1. Ba3Ga3NbSi2O14 [P321], holes: HSE06 + spin-orbit coupling Seebeck coefficient at 900 K (doping 1e+18 per cm³) 814 μV/K, Seebeck coefficient at 900 K (doping 1e+19 per cm³) 616 μV/K, Seebeck coefficient at 900 K (doping 1e+20 per cm³) 418 μV/K, Seebeck coefficient at 900 K (doping 1e+21 per cm³) 221 μV/K
2. Ca2Zn2P3 [C2/m], holes: HSE06 + spin-orbit coupling Seebeck coefficient at 900 K (doping 1e+18 per cm³) 512 μV/K, Seebeck coefficient at 900 K (doping 1e+19 per cm³) 401 μV/K, Seebeck coefficient at 900 K (doping 1e+20 per cm³) 206 μV/K, Seebeck coefficient at 900 K (doping 1e+21 per cm³) 41 μV/K
3. zincblende PoZn, electron carriers: HSE06 + spin-orbit coupling Seebeck coefficient at 900 K (doping 1e+18 per cm³) -66 μV/K, Seebeck coefficient at 900 K (doping 1e+19 per cm³) -90 μV/K
4. tetragonal AlF₄K [P4/mmm], electron carriers: HSE06 + spin-orbit coupling Seebeck coefficient at 900 K (doping 1e+18 per cm³) -559 μV/K, Seebeck coefficient at 900 K (doping 1e+19 per cm³) -362 μV/K, Seebeck coefficient at 900 K (doping 1e+20 per cm³) -176 μV/K
5. AsTeSe3 [P21/m], electrons: HSE06 + spin-orbit coupling Seebeck coefficient at 900 K (doping 1e+18 per cm³) 5 μV/K, Seebeck coefficient at 900 K (doping 1e+19 per cm³) 5 μV/K, Seebeck coefficient at 900 K (doping 1e+20 per cm³) 6 μV/K, Seebeck coefficient at 900 K (doping 1e+21 per cm³) 10 μV/K
6. Rb2KHoF6 [Fm-3m], electrons: r²SCAN + spin-orbit coupling Seebeck coefficient at 900 K (doping 1e+18 per cm³) -555 μV/K, Seebeck coefficient at 900 K (doping 1e+19 per cm³) -358 μV/K, Seebeck coefficient at 900 K (doping 1e+20 per cm³) -172 μV/K
7. tetragonal Ag₂Cu₂S₄Ti [I-42m], free holes: r²SCAN + spin-orbit coupling Seebeck coefficient at 900 K (doping 1e+18 per cm³) 780 μV/K, Seebeck coefficient at 900 K (doping 1e+19 per cm³) 582 μV/K, Seebeck coefficient at 900 K (doping 1e+20 per cm³) 385 μV/K, Seebeck coefficient at 900 K (doping 1e+21 per cm³) 199 μV/K
8. monoclinic CaSn₂SrTe₄ [P2/m], free holes: r²SCAN + spin-orbit coupling Seebeck coefficient at 900 K (doping 1e+18 per cm³) 535 μV/K, Seebeck coefficient at 900 K (doping 1e+19 per cm³) 344 μV/K, Seebeck coefficient at 900 K (doping 1e+20 per cm³) 187 μV/K, Seebeck coefficient at 900 K (doping 1e+21 per cm³) 85 μV/K
9. orthorhombic AuBaLaSTe₂ [Cmcm], free holes: r²SCAN + spin-orbit coupling (remark: The undoped crystal's own electrons and holes change the coefficient by 10 μV/K or more up to 10¹⁸ per cm³ at 900 K, and the second set's often at heavier doping and lower temperature too. Those values hang on the gap, and on giving electrons and holes the same relaxation time. r2SCAN usually makes a gap too narrow) Seebeck coefficient at 900 K (doping 1e+18 per cm³) 606 μV/K, Seebeck coefficient at 900 K (doping 1e+19 per cm³) 446 μV/K, Seebeck coefficient at 900 K (doping 1e+20 per cm³) 263 μV/K, Seebeck coefficient at 900 K (doping 1e+21 per cm³) 124 μV/K
10. cubic AlGa₃P₄ [P-43m], electron carriers: HSE06 + spin-orbit coupling Seebeck coefficient at 900 K (doping 1e+18 per cm³) -668 μV/K, Seebeck coefficient at 900 K (doping 1e+19 per cm³) -470 μV/K, Seebeck coefficient at 900 K (doping 1e+20 per cm³) -277 μV/K, Seebeck coefficient at 900 K (doping 1e+21 per cm³) -125 μV/K
11. rhombohedral InSnTe [R-3m], free holes: r²SCAN + spin-orbit coupling (remark: The undoped crystal's own electrons and holes change the coefficient by 10 μV/K or more up to 10¹⁸ per cm³ at 300 K, up to 10¹⁹ at 600 K and up to 10¹⁹ at 900 K, and the second set's often at heavier doping and lower temperature too. Those values, of which some even have their sign reversed, hang on the gap, and on giving electrons and holes the same relaxation time. r2SCAN usually makes a gap too narrow. HSE06 gives these bands a gap of 0.20 eV) Seebeck coefficient at 900 K (doping 1e+18 per cm³) -60 μV/K, Seebeck coefficient at 900 K (doping 1e+19 per cm³) 51 μV/K, Seebeck coefficient at 900 K (doping 1e+20 per cm³) 144 μV/K
12. rhombohedral CdGaSbSe [R3m], free holes: r²SCAN + spin-orbit coupling (remark: The undoped crystal's own electrons and holes change the coefficient by 10 μV/K or more up to 10¹⁸ per cm³ at 600 K and up to 10¹⁸ at 900 K, and the second set's often at heavier doping and lower temperature too. Those values hang on the gap, and on giving electrons and holes the same relaxation time. r2SCAN usually makes a gap too narrow. HSE06 gives these bands a gap of 0.74 eV) Seebeck coefficient at 900 K (doping 1e+18 per cm³) 128 μV/K, Seebeck coefficient at 900 K (doping 1e+19 per cm³) 316 μV/K, Seebeck coefficient at 900 K (doping 1e+20 per cm³) 168 μV/K